First-principles data

The S_O–Ge_Si complex in alpha-quartz silicon(IV) oxide (charge -1, spin 1/2, about C1 symmetry, nucleus: Ge with 3 O at 1.81 to 1.84 Å and 1 S at 2.39 Å, part of the defect and with the most spin) was studied in DD-PBE0 on HSE06 geometries (remark: a lower, rearranged state exists; the isotropic part lacks core polarization), where its isotropic ⁷³Ge hyperfine coupling a equals -736 MHz and its axial ⁷³Ge hyperfine coupling b (A∥ = a + 2b) equals -12.8 MHz. A Sb atom (in C4H10O2Sb; bonded to 2 O, and to O of the surface) of the adsorbed product of the step O-H* + Sb(OEt)3 → O-Sb(OEt)2* + EtOH on α-Al2O3 (0001) (hydroxylated, bridging OH: 15.3 nm⁻²) (coverage 0.73 × 10¹⁴ cm⁻²) was studied in HSE06 ΔSCF on r2SCAN+rVV10 geometries (remark: not checked against measurements; the product may have lower forms; less sure, as electrons probably drifted into a level that the hole pulls down), where its core-level Sb 3d5/2 binding-energy shift (relative to Sb bonded to 3 O in gaseous Sb(OEt)3) equals -1.62 eV. Within rev-vdW-DF2, the reaction Hf(CH3O)(MeCp)2(CH3)(g) + 1/3 Si3H8(g) → HfSi(s) + 2 cyclo[C(CH2)CHCHCHCH](g) + HCHO(g) + 7/3 H2(g) + CH4(g) (remark: this method missed its lab check, putting depositions too far uphill) is found to have an electronic reaction energy of 4.85 eV, a reaction free energy with each gas at 1 bar (200 °C) of 1.19 eV, a reaction free energy with each gas at 1 bar (300 °C) of 0.54 eV and a reaction free energy with each gas at 1 bar (400 °C) of -0.11 eV. The Ge_Al defect in ordered Ga0.25Al0.75P (P-43m) (chemically ordered alloy) was studied in HSE06 (remark: this method missed its lab check), where its highest stable charge equals 1 e and its lowest stable charge equals 0.00 e. Within ωB97X-D3(BJ), the gas-phase ligand-exchange reaction WH3Br2 + SiH4 → WH4Br + SiH3Br is found to have an activation entropy at 298 K and 1 bar (from separated reactants, doublet path) of -154.1 J/(mol K) and a zero-point contribution to the activation enthalpy (from separated reactants, doublet path) of 4.8 kJ/mol. ruthenium monosilicide (Pm-3m) (tensile axis [100], superimposed isotropic tension held at 2 GPa, remaining stresses relaxed, with the hydrostatically expanded crystal as the stress and strain reference) was studied in r2SCAN, where its stiffness of the softest long-wavelength acoustic wave (at 5% tensile strain) equals 52.0 GPa and its stiffness of the softest long-wavelength acoustic wave (at 7.5% tensile strain) equals 38.0 GPa. The Pd_i defect in ordered ZnSe0.25S0.75 (P-43m) (chemically ordered alloy) was studied in r2SCAN with HSE06 band edges (remark: a lower state may be missing), where its lowest stable charge equals 0.00 e. Within HSE06+D3(BJ)//r2SCAN+rVV10, a 4-atom palladium nucleus on the surface of monolayer MoSe2 (lowest total energy among the structures sampled, no cluster-surface reaction) (remark: the same calculation in r2SCAN+rVV10 missed its lab check) is found to have a binding energy per atom against isolated adatoms (positive if bound) of 0.15 eV, a binding energy per atom against free atoms (positive if bound) of 2.36 eV and an energy to split into adsorbed clusters of 2 and 2 atoms of 0.49 eV. Within r2SCAN+rVV10, a parallel bilayer of WSi2N4 in AbBcBbA AbBcBbA stacking (under 8 GPa of vertical compressive stress, atomic planes lettered upward, capitals mark anions) (remark: not checked against measurements) is found to have an energy (enthalpy) relative to AbBcBbA BcCaCcB stacking of 219.86 meV per unit cell and an interlayer spacing between the facing atomic planes of 3.004 Å. Within rev-vdW-DF2, SiH3Cl adsorbed on Si-terminated tetragonal WSi2(112) precovered with 6.4 Br per nm² (1.24 nm² cell) (remark: this method missed its lab check on clean surfaces; the surface itself rearranges; the layer has a lower arrangement that the search missed) is found to have an adsorption energy (negative if bound) of -0.34 eV and a change in adsorption energy from the clean surface (positive if weaker) of -0.01 eV. An O atom (bonded to 3 Ga; 3.98 Å from the defect) at an O vacancy holding two H (charge +2; as one H on metal and a hydroxyl; the missing O was bonded to 4 Zn; nearest metals Zn at 1.8 Å, Zn at 2.1 Å, Zn at 2.7 Å, Zn at 2.9 Å and Ga at 3.5 Å) in amorphous In-Ga-Zn-O (In:Ga:Zn = 1:3:6) was studied in LAK on r2SCAN geometries (remark: such values missed their lab check; a learned potential made the glass), where its quadrupole coupling C_Q of ¹⁷O equals 5.04 MHz. elimination of one (CH3)3CN ligand from surface-bound Mo((CH3)3CN)2(N(CH3)2)2, leaving Mo((CH3)3CN)(N(CH3)2)2* and (CH3)3CN* on Mo(110) with a 24.0 B/nm² precoverage (lateral cell area: 1.75 nm²) was studied in optB88-vdW//rev-vdW-DF2 (remark: the same calculation in rev-vdW-DF2 missed its lab check on clean surfaces' barriers; the saddle has no imaginary mode on a rigid slab; the surface itself rearranges; the search may have missed a lower arrangement of the layer; DFT didn't follow the whole path), where its activation barrier from the adsorbed reactant equals 1.29 eV. Within PBE0-D3(BJ) on r2SCAN+rVV10 geometries, the reaction Sn-O + NH3 → Sn-NH2 + H-O of one molecule with one Sn-O bond in ZnSnO3 with an amorphous structure (for the bond with the lowest-energy transition state found) (remark: barely checked against measurements; a learned potential made the glass; probably about 0.2 eV too low, to judge by coupled cluster on molecules; the search is unsure in glasses with a metal; the attacked bond doesn't fully break; a higher saddle may lie on the way) is found to have an activation barrier (from the molecule's lowest state beside the bond) of 0.50 eV. Within r2SCAN on HSE06 geometries, the Be_B–Be_B complex in hexagonal boron nitride (at the measured lattice, charge -1, spin 1/2, about C2 symmetry, nucleus: B with 3 N at 1.42 to 1.45 Å, 3.13 Å from the atom with the most spin) is found to have a quadrupole coupling eQVzz/h of ¹¹B of 3.89 MHz and a net spin on the atom (in its Voronoi cell) of 0.004 electrons. An O atom (neighbours Ga at 1.80 Å (which has 4 O), Ga at 1.81 Å (4 O); 1.99 Å from the defect) at an O vacancy (charge 0; the missing O was bonded to 2 In and 1 Ga; nearest metals In at 1.7 Å, In at 1.7 Å, Ga at 2.6 Å, Ga at 3.1 Å and Ga at 3.3 Å) in a-In-Ga-O (cation ratio In:Ga = 2:1) (broadened by 1 eV, energy scale aligned to the experimental peak of ZnO) was studied in r2SCAN with half a core hole (remark: not checked against measurements; a learned potential made the glass; it may ionize in a larger cell), where its peak cross-section of the O K-edge absorption (1st of 3 peaks) equals 1.02 Mb, its peak cross-section of the O K-edge absorption (2nd of 3 peaks) equals 1.09 Mb and its peak cross-section of the O K-edge absorption (3rd of 3 peaks) equals 0.55 Mb. An O atom (bonded to 2 In and 1 Ga; 2.57 Å from the defect) at interstitial H (charge -1; as H on metal; nearest metals In at 1.9 Å, In at 2.0 Å, Zn at 2.5 Å, In at 3.0 Å and In at 3.6 Å) in amorphous In-Ga-Zn-O (In:Ga:Zn = 10:1:1) was studied in r2SCAN (remark: not checked against measurements; a learned potential made the glass; usually not the lowest form at this charge; without the cell's charged background, about 0.2 eV higher per unit of positive charge; with the core hole its sign may differ), where its initial-state O 1s binding-energy shift (relative to its element's mean in the defect-free film) equals 0.02 eV and its initial-state O 1s binding-energy shift (relative to the same atom without the defect) equals -0.15 eV. Within r2SCAN, Ga on Si's site in TiSi2 (Cmcm) (the lowest of the inequivalent sites) (remark: not checked against measurements) is found to have a solution energy (against bulk Ga and bulk Si) of -0.03 eV. Within HSE06 on r2SCAN geometries, an O atom (bonded to 3 In at 2.08 to 2.16 Å) in amorphous In-Ga-Zn-O (In:Ga:Zn = 3:2:1) (defect-free quenched configuration #3) (remark: such values missed their lab check; a learned potential made the glass) is found to have a quadrupole coupling C_Q of ¹⁷O of 5.18 MHz. Within HSE06, the V_O–Si_Hf complex in hafnium(IV) oxide (Pca2_1) (charge +1, spin 1/2, on the O site with 4 Hf at a mean 2.18 Å, about C1 symmetry, nucleus: Hf with 7 O at 2.06 to 2.24 Å, 3.77 Å from the atom with the most spin) (remark: hardly checked against measurements for such a metal; the electron may be partly the host's own; the orbital term is left out, and may be large; the isotropic part lacks core polarization) is found to have an isotropic ¹⁷⁷Hf hyperfine coupling a of 12.8 MHz and an axial ¹⁷⁷Hf hyperfine coupling b (A∥ = a + 2b) of 0.52 MHz. an intermediate of the gas-phase insertion ScBr3 + SiF2 → Sc(SiBrF2)Br2 (singlet, with both the old and the new bonds) was studied in ωB97X-D3(BJ), where its Sc-Br distance (bond that the reaction breaks) equals 2.59 Å, its Sc-Br Mayer bond order (bond that the reaction breaks) equals 0.62, its Sc-Si distance (bond that the reaction forms) equals 2.94 Å, its Sc-Si Mayer bond order (bond that the reaction forms) equals 0.05, its Si-Br distance (bond that the reaction forms) equals 2.55 Å and its Si-Br Mayer bond order (bond that the reaction forms) equals 0.64. near-interface V_P, fully strained (pseudomorphic) In0.5Ga0.5As on InP(001) (5.2 Å into the InP from interface 1, site bonded to 4 In) was studied in HSE06 (remark: one site in one model; one charge is only metastable; this method missed its lab check), where its vertical level above valence band of In0.5Ga0.5As (charge +2 to +1) equals 0.23 eV, its relaxation energy after the vertical transition (charge +2 to +1) equals 0.67 eV and its mass-weighted displacement ΔQ between the charge states (+2/+1) equals 11.8 amu^½ Å. Within RPBE ΔSCF on r2SCAN+rVV10 geometries, a C atom (in C3H9Si; bonded to 3 H and Si; one of 3 alike) of the adsorbed product of the step SiMe3(NMe2) → SiMe3* + NMe2* on bare (111)-oriented gold surface (coverage 0.86 × 10¹⁴ cm⁻²) (remark: its lab check passed, but had no case like this; the real surface's full reconstruction is left out; the product may have lower forms) is found to have a core-level C 1s binding energy (from the Fermi level, calibrated to one measured line) of 283.63 eV. a shorted PbTiO3-based FeCAP (P4mm phase, (001) orientation) with Fe(001) electrodes (17 cation-containing layers, PbO facing the electrodes, body-centred cubic Fe strained into registry with the film, atomically abrupt, monodomain) was studied in LDA on r2SCAN+rVV10 geometries (remark: the same calculation in r2SCAN+rVV10 missed its lab check; carriers spilled into the film in r2SCAN+rVV10, so barriers and fields reflect a pinned band edge, not the interface; electrons in the film probably pin an interface's barrier; includes any change in the interface's bonding), where its change in the electron barrier on polarization switching (pointing away from the electrode minus toward it) equals 0.56 eV. Within RPBE ΔSCF on r2SCAN+rVV10 geometries, an N atom (in C16H40N4Ta, which has no bond to the surface; bonded to 2 C and Ta; one of 2 alike) of reacted Ta(NtBu)(NEt2)3 (turned into C16H40N4Ta (with H from the slab, with no bond to the surface)) on ruthenium (0001) bearing a complete H adlayer in the fcc positions (coverage 0.63 × 10¹⁴ cm⁻²) (remark: its lab check passed, but had no case like this; other products may be lower; the hole is probably overscreened in this small cell; a charge-transfer final state, so the main line may lie higher) is found to have a core-level N 1s binding energy (from the Fermi level, calibrated to one measured line) of 398.82 eV. SnS2 (P-3m1) (1T polytype, in tension along [0001], other stresses relaxed) was studied in r2SCAN+rVV10 (remark: not checked against measurements), where its engineering tensile strain at the peak stress equals 11.2 %. the wet-etch step in which aqueous OH⁻ breaks the Si-Ge bond of the SiGe cluster model SiH(GeH3)F-GeH3 (3 extra explicit H2O, [etchant] = 1 M, associative pathway) was studied in PBE0-D3(BJ)/SMD//B3LYP-D4 (remark: this method missed its lab check; the change with temperature is unreliable; ωB97M-V's barriers for Ge and SiGe are far above those from measured etch rates), where its log10 of the Eyring rate per bond in s⁻¹ (80 °C, 1 mol/L of etchant) equals 6.2. a stack of α-In2Se3 (fourfold side down), α-In2Se3 (fourfold side up) and α-In2Se3 (fourfold side down) (bottom to top) in AbBcA BcAaB AbBcA stacking (bottom-up stacking notation, uppercase anions) was studied in rev-vdW-DF2 (remark: not checked against measurements; sensitive to the choice of valence shells), where its interlayer binding energy (per interface) equals 16.66 meV/Å². a shorted metal-ferroelectric-metal structure of Pca2_1 ZrO2(001) with Ti-terminated TiN(111) as top and bottom electrodes (8 cation planes thick, rock-salt TiN strained to fit the film, abrupt single-domain model, polarization counted from cubic fluorite, with 1/2 O removed and 1/2 F added for each outermost cation at its top interface, polarized toward the top interface) was studied in PBEsol with a finer k-mesh on r2SCAN+rVV10 geometries (remark: the same calculation in HSE06 missed its lab check), where its electron barrier (interface that the polarization points away from) equals 0.74 eV, its electron barrier (interface that the polarization points toward) equals 0.59 eV, its hole barrier (interface that the polarization points away from) equals 3.14 eV and its hole barrier (interface that the polarization points toward) equals 3.28 eV. the gas-phase dissociative ionization e⁻ + Te(NH2)(NHtBu) → Te(NHtBu)⁺ + NH2 + 2 e⁻ was studied in CCSD(T)//ωB97X-D3(BJ) (remark: not checked against measurements; a ground state's spin is unsure), where its thermochemical threshold energy at 0 K equals 9.67 eV. Within ωB97X-D3(BJ), the gas-phase proton-transfer reaction ScBr3 + CH3CH2OH → Sc(CH3CH2O)Br2 + HBr is found to have a reaction entropy at 298 K and 1 bar of -5.9 J/(mol K) and a zero-point contribution to the reaction enthalpy of -11.8 kJ/mol. A C atom (in C9H21O3Ti; bonded to H, O and 2 C; one of 3 alike) of reacted Ti(OiPr)4 (split into C9H21O3Ti (on O and Zr) and C3H7O (on Zr)) on bare (-111) surface of monoclinic ZrO2 (coverage 0.56 × 10¹⁴ cm⁻²) was studied in HSE06 ΔSCF on r2SCAN+rVV10 geometries (remark: not checked against measurements; other products may be lower), where its core-level C 1s binding-energy shift (relative to C bonded to H, O and 2 C in gaseous Ti(OiPr)4) equals -0.19 eV. The band of the wag of SH2 bonded to Zn (the lower in wavenumber of 2 such; 2 modes per cell) at the reacting site before the step S-H* + SiMe3(NMe2) → S-SiMe3* + HNMe2 on zinc-blende ZnS(110), with one H2S for each top Zn, a third of them split into SH and H (1.2 nm² cell) was studied in PBEsol (remark: not checked against measurements; rough, from few k-points), where its infrared intensity (per cell, summed over both in-plane directions) equals 21 km/mol.